First-principles data

We ran HSE06 (relaxed in HSE06) on a single O₂ molecule in an interstitial position in amorphous 1:2 In-Zn oxide (remark: a learned potential made the glass; not checked against measurements, and a related check on crystals missed) and found that its σ(U) over sites next to voids is 0.49 eV.